Simulation summary

Task: estimate the r²SCAN result for the Si_Hf–Hᵢ pair in monoclinic hafnium(IV) oxide [P2₁/c] (spin-polarized, total moment 0 μB at charge state +1 and 1 μB at charge state 0) (remark: one charge is never the lowest (negative U)).
Answer: offset ΔQ of the potential energy curve minima for charge states +1 and 0 5.06 amu^½ Å and peak atomic displacement for the +1/0 charge-state pair 0.62 Å

Task: estimate the r2SCAN on r2SCAN+rVV10 geometries result for one Ar atom in Y₂O₃ in the amorphous state (most favorable site in one cell, center to nearest glass atom 1.04 Å before insertion, shortest contact after insertion 2.84 Å for Ar–O) (remark: not checked against measurements; a learned potential made the glass; bonds of the glass change).
Answer: E(host + dissolved gas) − E(host) − E(free gas) 0.86 eV

Q: What does r²SCAN give for an O vacancy with added H near the interface of amorphous SiO2 on amorphous InGaZnO4 (1.5 Å into the amorphous SiO2 from interface 2) (remark: one site in one model; includes a wider rearrangement of the stack; an unsure charge correction; the passivant doesn't stay bonded at the defect; not checked against measurements)?
A: The E_bind of H (isolated-atom reference, positive = stable against loss of the atom), EF at the amorphous InGaZnO₄ VBM is 4.78 eV, the binding energy of H relative to a free H atom (positive if bound), Fermi level at midgap of amorphous InGaZnO₄ is 4.02 eV and the energy released on binding a free H atom, with the Fermi level at the conduction-band minimum of amorphous InGaZnO₄ is 3.27 eV.

Task: estimate the r²SCAN result for an O atom (bonded to 2 Ga and 1 Zn; 3.23 Å from the defect) at interstitial H (charge +1; as a hydroxyl; nearest metals Ga at 2.3 Å, Ga at 2.6 Å, Ga at 2.7 Å, Ga at 3.1 Å and Ga at 3.3 Å) in amorphous Ga-Zn oxide (Ga:Zn = 2:1) (remark: such values missed their lab check; a learned potential made the glass; includes a lasting rearrangement of the glass).
Answer: ¹⁷O quadrupole coupling constant (C_Q) 6.38 MHz and η (EFG) 0.26

Q: What does HSE06-D3(BJ)//r2SCAN+rVV10 give for the reaction SiHCl3(g) → SiCl3* + H* (dissociative adsorption; SiCl3 goes to the Ge rest atom and H to the Ge adatom) at an adatom and the nearest rest atom (bare Ge and bare Ge) on clean Ge(111) 2×2 surface with Ge adatoms (cell cross-section 1.66 nm² parallel to the surface) (remark: r2SCAN+rVV10 missed its lab check on barriers)?
A: The surface reaction barrier from the adsorbed reactant, E_act is 0.55 eV, the transition state energy with respect to the isolated reactants is -0.05 eV, the reverse reaction barrier is 0.51 eV and the maximum uphill energy along the reaction pathway, from any state to any later one is 0.55 eV.

Task: estimate the rev-vdW-DF2 result for Cl-precovered Ru(0001) (3.9 Cl per nm²) with adsorbed RuCl₂(CO)₃ (1.02 nm² of surface per periodic cell) (remark: this method missed its lab check on clean surfaces; the layer rearranges into a higher form than its reference, and a lower one may exist).
Answer: surface binding energy of the adsorbate, Eb (negative if bound) -4.00 eV

Task: estimate the rev-vdW-DF2 result for the dissociation of adsorbed H₂O₂ to adsorbed OOH and H on Rh(111) with 1.9 preadsorbed acetylacetonate ligands per nm² (1.57 nm² cell, acac: acetylacetonate) (remark: this method missed its lab check on clean surfaces' barriers; only an estimate, as no saddle converged; a reactant or product has no intact minimum; the clean surface's value is doubtful; the clean surface's cell may differ in width; further bonds break past the saddle).
Answer: TS energy shift, covered minus clean surface, gas-referenced -0.10 eV

Task: estimate the HSE06 ΔSCF on r2SCAN geometries result for Rh_Ga in gallium mononitride (charge +2, atom: Ga with 4 N at 1.92 to 2.02 Å, 3.2 Å from the defect) (remark: such values missed their lab check, which had only other elements).
Answer: Ga 2p core-electron binding energy shift (ΔCEBE) relative to the pristine lattice 0.88 eV

Q: What does GGA-PBEsol give for diffusion of interstitial indium in fluorite calcium difluoride (path: the lowest for long-range travel, charge +1) (remark: depends on the cell's size; not checked against measurements)?
A: The migration energy is 1.61 eV.

Task: estimate the HSE06 (partly with r2SCAN force constants) + T-matrix and Boltzmann transport result for Ge_As in aluminium arsenide (charge state +1, 2 unpaired electrons, free-carrier scattering neglected) (remark: the same calculation in r2SCAN missed its lab check on dopants that give free carriers; the defect's scattering is probably a little low; leaves out scattering by the defect's spin or reorientation; rough, as its electronic state depends on the k-points).
Answer: phonon thermal conductivity at 300 K and a defect density of 1 × 10¹⁷ cm⁻³ 99.6 W/m·K, lattice component of the thermal conductivity at 300 K with 1 × 10¹⁸ defects per cm³ 95.7 W/m·K, phonon thermal conductivity at 300 K and a defect density of 1 × 10¹⁹ cm⁻³ 72.7 W/m·K, lattice thermal conductivity at 300 K for a defect concentration of 1 × 10²⁰ cm⁻³ 31.7 W/m·K and lattice thermal conductivity at 300 K for a defect concentration of 1 × 10²¹ cm⁻³ 10.7 W/m·K

Task: estimate the r2SCAN molecular dynamics result for the recoil ejection of B from the surface of free monolayer of h-BN (kick 50° from the outward normal at a random open azimuth to the B atom, which has 3 B-N bonds to the surface and is outermost, 4.06 nm² cell at 0 K, one trajectory after a recoil of 20.46 eV).
Answer: potential energy gain after 4.53 fs 6.20 eV, potential energy gain after 8.9 fs 10.10 eV, potential energy gain after 15.17 fs 13.56 eV, potential energy gain after 21.81 fs 14.75 eV, potential energy gain after 32.14 fs 16.35 eV and potential energy gain after 49.56 fs 17.50 eV

Task: estimate the one-shot HSE06 on r2SCAN+rVV10 orbitals and geometries result for an unsupported (010) nanosheet comprising 6 cationic layers of antipolar Pbca-Hf₀.₅Zr₀.₅O₂ (indexed with a = 10.0 Å, b = 5.2 Å, c = 5.1 Å, alternating Hf/Zr planes, +3% in-plane biaxial strain, unpassivated) (remark: not checked against measurements; it may have no barrier to the lower form; only metastable; the k-mesh can miss a band edge).
Answer: χ (face with higher E_vac) 3.57 eV

Q: What does optB86b-vdW on r2SCAN geometries give for Cd on Rh's site in RhAl [Pm-3m] (rich limits set by the pure elements or spontaneous vacancies, ignoring other compounds) (remark: not checked against measurements; may not be converged with the cell's size)?
A: The solution energy of Cd under Rh-rich conditions, relative to bulk Cd is 3.59 eV and the solution energy of Cd under Al-rich conditions, relative to bulk Cd is 1.85 eV.

Task: estimate the PBEsol on HSE06 geometries result for Ni_Ti in tetragonal strontium titanium trioxide (charge -2, spin 1, about C4h symmetry, nucleus: Ti with 6 O at 1.82 to 2.05 Å, 3.85 Å from the atom with the most spin, mean of 6 alike) (remark: not checked against measurements; some of the distortion may be the host's own).
Answer: nuclear quadrupole coupling constant CQ of ⁴⁷Ti -14.2 MHz

Q: What does harmonic transition-state theory on RPBE//rev-vdW-DF2 give for CH₃CH₂OH(a) → CH₃CH₂O(a) + H(a) on the Mo(110) surface with a preadsorbed chlorine density of 8.9 atoms/nm² (1.12 nm² of surface per periodic cell) (remark: the layer rearranges into a higher form than its reference, and a lower one may exist)?
A: The log10 of the reverse rate constant in s⁻¹ at 300 °C, per site at unit coverages is 5.3.

Task: estimate the RPBE on rescaled r2SCAN geometries result for a freestanding 1.88 nm (001) film of iridium monosilicide [Pnma] (atomic layers: 24, termination: Si on Ir (both surfaces), as-cut outer layer spacing: 0.89 Å) (remark: this method missed its lab check on elements' work functions).
Answer: work function Φ 4.71 eV

Task: estimate the HSE result for Pt_Al in ordered In₀.₇₅Al₀.₂₅As [P-43m] (ordered alloy, elemental reference states for all atomic chemical potentials) (remark: a lower state may be missing; a hybrid suits this metal reservoir poorly; not checked against measurements).
Answer: defect formation energy at mid-gap 2.31 eV, lowest-formation-energy charge state at midgap 0.00 e, defect formation energy ΔHD,q (q = +1, EF = EV) 1.96 eV and defect formation energy ΔHD,q (q = 0, EF = EV) 2.31 eV

Q: What does PBEsol on r2SCAN geometries give for Y on Hf's site (2.9 Å into the monoclinic HfO2(001) from the electrode's outer plane; nearest its centre are Y at 0.0 Å, O at 2.2 Å and O at 2.2 Å) in a stack of m-HfO₂(001) between two Ti₃AlC(001) contacts (remark: atoms' shifts narrowly missed their lab check; one small model of the interface; the stack's own moments are left out)?
A: The initial-state Hf 4f core-electron binding energy shift (ΔCEBE) induced by the defect on one atom lying 3.4 Å from its centre, the higher in value of 2 classes at that radius is -0.06 eV, the initial-state shift in the 2p binding energy of one aluminum atom caused by the defect centered 3.4 Å away is -0.06 eV, the initial-state shift in the 4f binding energy of one hafnium atom caused by the defect centered 3.5 Å away is -0.12 eV, the initial-state shift in the 4f binding energy of one hafnium atom caused by the defect centered 3.6 Å away is -0.10 eV, the initial-state shift in the 4f binding energy of one hafnium atom caused by the defect centered 3.7 Å away is 0.00 eV and the initial-state shift in the 1s binding energy of one oxygen atom caused by the defect centered 3.7 Å away is -0.02 eV.

Q: What does binary-encounter-Bethe (BEB) theory on G0W0 levels//ωB97X-D3(BJ) give for gaseous TeH(vinyl) (name: hydrido(vinyl)tellurium) (remark: not checked against measurements)?
A: The energy of the electron-impact ionisation cross-section maximum is 60 eV.

Q: What does PBEsol on r2SCAN geometries give for H on O's site (1.9 Å into the amorphous HfO2 from the electrode's outer plane; nearest its centre are H at 0.0 Å, O at 1.0 Å and Pt at 2.1 Å) in a stack of a-HfO₂ with Pt(111) top and bottom electrodes (remark: atoms' shifts narrowly missed their lab check; one small model of the interface; the stack has a lower, rebuilt form; includes a wider rearrangement of the stack; atoms move off their sites)?
A: The initial-state shift in the 4f binding energy of one platinum atom caused by the defect centered 3.6 Å away is -0.42 eV, the initial-state shift in the 1s binding energy of one oxygen atom caused by the defect centered 3.6 Å away is 0.02 eV, the initial-state shift in the 4f binding energy of one platinum atom caused by the defect centered 3.7 Å away is -0.01 eV and the initial-state shift in the 4f binding energy of one platinum atom caused by the defect centered 3.9 Å away is 0.05 eV.

Task: estimate the r2SCAN+rVV10 result for the reaction In-O + H2 → In-H + H-O of one molecule with one In-O bond in In₂O₃ in the amorphous state (reaction at one typical 2.11 Å bond, where the attacked In has 5 O ligands and the departing O binds 4 In at 99°, 117° and 126° to that bond) (remark: this method missed its lab check on reaction energies; a learned potential made the glass; other bonds change too; the search is unsure in glasses with a metal; reducing the cations instead may be far more favourable).
Answer: ΔG_rxn (25 °C, each gas at 1 bar) 1.95 eV, ΔG_rxn (400 °C, each gas at 1 bar) 2.45 eV and ΔG_rxn (900 °C, each gas at 1 bar) 3.12 eV

Task: estimate the PBEsol ΔSCF on r2SCAN+rVV10 geometries result for a surface Ti atom (bonded to 5 N, and to Br of the adsorbate; level with the adsorbate-free surface's top heavy atom) beside adsorbed atomic Br on clean TiN(100) (adsorbed at an areal density of 0.86/nm²) (remark: its lab check passed, but had no case like this; its calibration, in a metal, may not carry over).
Answer: Ti 2p3/2 BE (vs. EF, one-point calibration to experiment) 455.11 eV

Task: estimate the ωB97M-V/SMD//B3LYP-D4 result for the Zr-O cleavage reaction in the wet etch of Zr silicate by aqueous OH⁻ (model cluster ZrF₃-OSi(OH)₃) (3 additional explicit water molecules, 1 M etchant, hydrolysis) (remark: this method missed its lab check; includes the metal's uptake of water; the metal may hold too few waters; forms with a further bridge, which can be much lower, were left out).
Answer: relative Gibbs energy of the pre-reactive complex (25 °C, separated reactants as zero) -129.9 kJ mol⁻¹, free energy change from the separate reactants to the Zr-O bond-breaking transition state at 25 °C -83.5 kJ mol⁻¹ and Gibbs energy ΔG of the post-reactive complex relative to the reactants at infinite separation (25 °C) -108.3 kJ mol⁻¹

Q: What does r²SCAN give for chlorine incorporated in place of oxygen in an amorphous Ga-Zn-O network (Ga-to-Zn ratio of 1 to 1) (site: O, original bonds: O–Ga 1.84 Å, O–Ga 1.86 Å, O–Zn 1.94 Å) (remark: a learned potential made the glass; not checked against measurements; one site in one model; includes a lasting rearrangement of the glass)?
A: The Fermi level, counted upwards from the conduction band minimum, at which the ion takes two electrons and parts into a neutral O vacancy and a distant ion (charge +1) is 0.36 eV.

Task: estimate the PBEsol on rescaled r2SCAN geometries result for a suspended 0.45 nm diameter [110]-oriented nanowire of ScAl [Pm-3m] (4-atom Al₂Sc₂ repeat unit) (remark: functionals differ widely on its moments).
Answer: maximum atomic magnetic moment 0.00 μB

Q: What does HSE06 on r2SCAN+rVV10 geometries give for polar orthorhombic (Pca21) Hf0.75Zr0.25O2 with Ge on 6.25% of the cation sites (stress-free, one quasi-random Hf23Zr7Ge2O64 cell, lowest unconstrained path found for polarization reversal in 32 formula units)?
A: The computed VBM–CBM gap (at the transition state) is 5.82 eV.

Task: estimate the HSE06 on r2SCAN geometries result for a Zn atom (neighbours O at 1.85, 1.86 and 1.89 Å; nearest metal Ga at 2.99 Å; 2.54 Å from the defect) at an O vacancy (charge +2; the missing O was bonded to 2 In, 1 Ga and 1 Zn; nearest metals In at 2.3 Å, In at 2.5 Å, Ga at 2.5 Å, Zn at 2.5 Å and In at 3.3 Å) in amorphous InGaZnO_x (In/Ga/Zn molar ratio 1/2/1) (remark: such values missed their lab check; a learned potential made the glass).
Answer: zinc-67 quadrupolar coupling C_Q 60.9 MHz and η (EFG) 0.24

Task: estimate the LAK on r2SCAN geometries result for an O atom (bonded to 3 In and 1 Ga; 3.87 Å from the defect) at interstitial H (charge -1; as a hydroxyl; nearest metals In at 2.6 Å, Ga at 2.7 Å, In at 2.8 Å, Ga at 2.8 Å and In at 2.8 Å) in amorphous InGaZnO_x (In/Ga/Zn molar ratio 2/2/1) (remark: such values missed their lab check; a learned potential made the glass; metals trap two of the electrons, and in HSE06 such forms are almost never as stable as charge +1; includes a lasting rearrangement of the glass).
Answer: ¹⁷O quadrupole coupling constant (C_Q) 2.74 MHz

Q: What does HSE06 on r2SCAN geometries give for an O atom (bonded to 3 Ga; 3.95 Å from the defect) at interstitial H (charge +1; as a hydroxyl; nearest metals Ga at 2.4 Å, Ga at 2.4 Å, In at 2.8 Å, In at 2.9 Å and Ga at 3.0 Å) in amorphous In-Ga oxide (In:Ga = 1:1) (remark: such values missed their lab check; a learned potential made the glass; includes a lasting rearrangement of the glass)?
A: The ¹⁷O quadrupole coupling constant (C_Q) is 5.20 MHz.

Task: estimate the LAK on r2SCAN+rVV10 geometries result for vanadium-doped 2H-WSe₂ (P63/mmc) at a doping concentration of 2.0×10²¹ cm⁻³ (12.5% of W sites) (non-SOC calculation, bulk layered phase, ordered array of charge-neutral dopants, undoped lattice constants from r2SCAN+rVV10) (remark: the same calculation in HSE06 missed its lab check).
Answer: computed band-gap change ΔEg for jellium hole doping of the pure host to the same carrier concentration 0.001 eV

Task: estimate the LAK on r2SCAN geometries result for an O atom (bonded to 2 In and 2 Zn; 2.98 Å from the defect) at an O vacancy (charge 0; the missing O was bonded to 2 In and 1 Zn; nearest metals In at 2.0 Å, Zn at 2.3 Å, In at 2.6 Å, Zn at 2.6 Å and In at 3.0 Å) in amorphous InGaZnO_x (In/Ga/Zn molar ratio 2/1/3) (remark: such values missed their lab check; a learned potential made the glass; it may ionize in a larger cell).
Answer: ¹⁷O quadrupole coupling constant (C_Q) 3.24 MHz

Task: estimate the transition-state theory with Eckart tunneling on PW6B95-D3(BJ)//ωB97X-D3(BJ) result for the gas-phase addition MoO2Cl2 + HCOOH → MoO(HCOO)(OH)Cl2 (remark: not checked against measurements; may be far slower at low pressure).
Answer: base-10 logarithm of the limiting high-pressure rate constant k∞ in cm³ molecule⁻¹ s⁻¹ at 100 °C -17.3, base-10 logarithm of the limiting high-pressure rate constant k∞ in cm³ molecule⁻¹ s⁻¹ at 200 °C -16.8, base-10 logarithm of the limiting high-pressure rate constant k∞ in cm³ molecule⁻¹ s⁻¹ at 300 °C -16.5 and base-10 logarithm of the limiting high-pressure rate constant k∞ in cm³ molecule⁻¹ s⁻¹ at 400 °C -16.2